{"compound": "Cu2 Mg1 Sn1 Te4", "space_group": "I-42m", "system": "H_i", "method": "HSE", "E(1-/1+) - E_VBM [eV]": 0.55, "E_CBM - E(1-/1+) [eV]": 0.38}
{"compound": "rhombohedral LaAlO3", "space_group": "R-3c", "system": "Mg on Al's site next to Mg on Al's site", "method": "PBE0", "remark": "the host may rearrange around Mg_Al–Mg_Al(0); a level of Mg_Al–Mg_Al may be missing", "E(2-/0) - E_VBM [eV]": 1.04}
{"compound": "olivine-type Mg2SiS4", "system": "Mg_Si", "method": "r²SCAN with HSE06 band edges", "E(2+/3+) - E_VBM [eV]": 0.20}
{"compound": "F5 Hf1 Rb1", "space_group": "Cmce", "system": "Nb_Hf", "method": "r²SCAN with HSE06 band edges", "E(0/1+) - E_VBM [eV]": 5.53, "E_CBM - E(0/1+) [eV]": 3.58, "E_CBM - E(1-/0) [eV]": 1.78}
{"compound": "Ruddlesden–Popper Nd2Ti2O5S2", "system": "S_O, at (0, 0, 0), Wyckoff 2a", "method": "r²SCAN with HSE06 band edges", "remark": "further charges may be stable; 4f levels left out", "E(0/2+) - E_VBM [eV]": 0.14}
{"compound": "ordered GaSb0.25As0.75", "space_group": "P-43m", "system": "V_Ga", "method": "HSE", "E(3-/2-) - E_VBM [eV]": 0.84, "E_CBM - E(3-/2-) [eV]": 0.02}
{"compound": "Ir1 O9 V3", "space_group": "C2/c", "system": "Co_Ir", "method": "r²SCAN with HSE06 band edges", "E(1-/0) - E_VBM [eV]": 0.39}
{"compound": "Cl2 Si1 Tb2", "space_group": "P-3m1", "system": "Si_Cl", "method": "r²SCAN+rVV10 with HSE06 band edges", "remark": "further charges may be stable; 4f levels left out", "E(2+/3+) - E_VBM [eV]": 0.11, "E_CBM - E(2+/3+) [eV]": 0.08, "E(1+/2+) - E_VBM [eV]": 0.15, "E_CBM - E(1+/2+) [eV]": 0.03, "E(0/1+) - E_VBM [eV]": 0.18, "E_CBM - E(0/1+) [eV]": 0.01}